Computed values

Q: What does r2SCAN+rVV10 give for La,Nb-codoped polar orthorhombic HfO$_2$ (Pca2₁) with 6.25% La and 6.25% Nb on the cation sites ((001) film at +2% biaxial strain, one quasi-random Hf28La2Nb2O64 cell, uniform polarization reversal with oxygen crossing the cation planes, through Pbcm) (remark: not checked against measurements)?
A: The polarization reversal barrier is 162.8 meV per formula unit, the reaction energy of polarization switching, E$_{final}$ − E$_{initial}$, without dopant rearrangement is 1.8 meV per formula unit and the P$_s$ along c (ΔP/2) is 72.4 μC/cm².

Q: What does ωB97M-V/SMD//B3LYP-D4 give for aqueous-phase scission of the silicon–nitrogen bond in Si(CH$_2$SiH$_3$)(OH)$_2$-NHSiH$_3$ (a molecular model for SiCN) by the H$_2$PO$_4$⁻ ion (3 further explicit waters, etchant at 1 mol/L, associative path) (remark: this method missed its lab check; the change with temperature is unreliable; ωB97M-V's Si-N barriers are far below those from measured etch rates)?
A: The free energy of activation ΔG$_{act}$ (80 °C, max. rise from reactants or any prior minimum) is 74.6 kJ mol⁻¹, the per-bond log10 TST rate (rate in s⁻¹) for 1 M etchant at T = 80 °C is 1.8, the free energy of activation ΔG$_{act}$ (160 °C, max. rise from reactants or any prior minimum) is 91.2 kJ mol⁻¹ and the per-bond log10 TST rate (rate in s⁻¹) for 1 M etchant at T = 160 °C is 2.0.

Q: What does DFT-PBEsol give for the band of the O-H stretch of weakly hydrogen-bonded OH bonded to Si (the lower in wavenumber of 2 such; one mode per cell) at the reacting site before the step O-HfBr3* + NH3 → O-HfBr2(NH2)* + HBr (earlier: HfBr4 binds at O-H and loses Br as HBr) on hydroxylated (101) face of α-cristobalite SiO$_2$ with 4.9 OH nm⁻² present as single silanols (1.6 nm² cell) (remark: not checked against measurements)?
A: The I$_{IR}$ per cell (E ⊥ surface) is 150 km/mol.

Q: What does ωB97M-V//ωB97X-D3(BJ) give for gaseous Ni(N(CH3)2)(tmeda)Cl (tmeda: tetramethylethylenediamine)?
A: The spin multiplicity M of the ground electronic state is 3.

Task: estimate the DD-PBE0 on r2SCAN geometries result for an extra Y atom in amorphous Ta3N5 (Fermi level at mid-gap) (remark: not checked against measurements; a learned potential made the glass).
Answer: ground-state charge state 3 e

Q: What does HSE06 on r2SCAN geometries give for a Zn atom (bonded to 5 O; 2.76 Å from the defect) at interstitial H (charge -1; as a hydroxyl; nearest metals Ga at 2.5 Å, Zn at 2.6 Å, Zn at 2.7 Å, Zn at 2.8 Å and Ga at 2.8 Å) in amorphous GaZnO_x (Ga/Zn = 1/2) (remark: such values missed their lab check; a learned potential made the glass; metals trap two of the electrons, and in HSE06 such forms are almost never as stable as charge +1; the sign means little, as η is near 1)?
A: The C_Q(⁶⁷Zn) is -19.4 MHz.

Task: estimate the rev-vdW-DF2 result for Al(CH$_3$)$_2$Cl* → Al(CH$_3$)Cl* + CH$_3$* on CH$_3$-precovered (6.6 nm⁻²) Al/Co-terminated CoAl(110) (0.91 nm² cell) (remark: this method missed its lab check on clean surfaces' barriers; the barrier may be too high, as the path starts above the reactants' lowest state; the saddle has no imaginary mode on a rigid slab).
Answer: TS energy vs. gas-phase reactant 0.44 eV and transition-state destabilisation relative to the clean surface, both energies referenced to the gas (positive = less stable) 1.77 eV

Task: estimate the rev-vdW-DF2 result for SiH3SiH2 adsorbed on Ni/Si-terminated NiSi(111) precovered with 1.7 CH2CHCH2 per nm² (1.16 nm² cell).
Answer: net Bader charge of the adsorbate -0.10 e, ΔWF on adsorption -0.08 eV and wavenumber of the stiffest harmonic adsorbate mode 2153 cm-1

Q: What does r2SCAN+rVV10 give for the antipolar Pbca phase of Hf$_{0.5}$Zr$_{0.5}$O$_2$ (clamped to the polar phase's (011) plane at -3% biaxial strain, in its own lowest orientation, one quasi-random Hf16Zr16O64 cell)?
A: The crystal volume per cation-sublattice site is 32.27 Å³ and the mean of the two in-plane normal stresses (positive in tension) is -12.5 GPa.

Q: What does DFT (LDA) give for wurtzite GaN co-doped with Mg (37.5% of cation sites) and Mo (12.5% of cation sites) (stress-free, one quasi-random Ga24Mg18Mo6N48 cell) (remark: not checked against measurements)?
A: The unit-cell edge length a is 3.267 Å and the cell parameter c is 5.146 Å.

Task: estimate the RPBE//rev-vdW-DF2 result for the elementary step Al(CH$_3$)$_3$Cl* → Al(CH$_3$)$_3$* + Cl* on D0₂₃-type ZrAl$_3$(110) with Al termination (remark: this method puts whole depositions too far uphill).
Answer: surface reaction energy ΔE, each adsorbate in its own cell -0.41 eV

Task: estimate the rev-vdW-DF2 on r2SCAN+rVV10 geometries result for the reaction Hf-O + HCl → Hf-Cl + H-O of one molecule with one Hf-O bond in amorphous-phase Hf$_2$Si$_2$O$_5$N$_2$ (at one 1.96 Å bond picked for a low product, with the attacked Hf bonded to 6 O, and the leaving O to 2 Hf at an angle of 147° to the bond) (remark: the same calculation in r2SCAN+rVV10 missed its lab check on reaction energies; a learned potential made the glass; other bonds change too; the search is unsure in glasses with a metal; the molecule splits at another bond first; the attacked bond doesn't fully break).
Answer: product-state energy with the free molecule plus empty glass as the zero of energy (negative = more stable) -1.68 eV

Task: estimate the LAK on r2SCAN geometries result for In-substituted Zn$_2$SnO$_4$ (P$_{4122}$) (3.12% Zn-site substitution, [In] = 7.7×10²⁰ cm⁻³) (periodic array of neutral dopants, site beside 6 O, at the undoped r2SCAN lattice, site symmetry 2, no spin-orbit coupling) (remark: not checked against measurements; another form is close in energy, and other methods may prefer it).
Answer: E$_F$ − E$_C$ (undoped host with the same number of electrons in jellium) 0.947 eV

Task: estimate the r2SCAN+rVV10 result for the etch step (*Si)(*SiH)2SiBr + HBr(g) → (*SiH)2SiBr2 + *SiH (HBr breaking the Si-Si back bond) on Si(110) with a single hydrogen atom chemisorbed on each first-layer silicon atom (1.25 nm² cell) (remark: this method missed its lab check on barriers).
Answer: barrier height ΔE‡ above the adsorbed pre-reaction complex 2.32 eV, transition-state energy relative to the separated reactants 2.12 eV and E$_a$,rev 2.55 eV

Task: estimate the transition-state theory on RPBE with r2SCAN+rVV10's prefactor result for a single Ti adatom on Au(111) (remark: the same calculation in r2SCAN+rVV10 missed its lab check on barriers; the adatom is metastable, as it's lower once it enters or rearranges the surface; only a scale, as the barrier is under 3 kT).
Answer: k$_{hop}$ per path along the easiest direction (T = 25 °C) 9.7e+11 s⁻¹, k$_{hop}$ per path along the easiest direction (T = 100 °C) 1.2e+12 s⁻¹, k$_{hop}$ per path along the easiest direction (T = 250 °C) 1.5e+12 s⁻¹ and k$_{hop}$ per path along the easiest direction (T = 400 °C) 1.8e+12 s⁻¹

Q: What does transition-state theory with Eckart tunneling on CCSD(T)//ωB97X-D3(BJ) give for the gas-phase reaction of Al(CH$_3$CH(CH$_3$)O)(CH$_3$)(NH$_2$) with NH$_3$ to form Al(CH$_3$CH(CH$_3$)O)(NH$_2$)$_2$ and CH$_4$ (remark: the same calculation in ωB97M-V missed its lab check on rates)?
A: The log10(k$_∞$/cm³ molecule⁻¹ s⁻¹) at 100 °C is -19.5, the log10(k$_∞$/cm³ molecule⁻¹ s⁻¹) at 200 °C is -18.3, the log10(k$_∞$/cm³ molecule⁻¹ s⁻¹) at 300 °C is -17.4 and the log10(k$_∞$/cm³ molecule⁻¹ s⁻¹) at 400 °C is -16.7.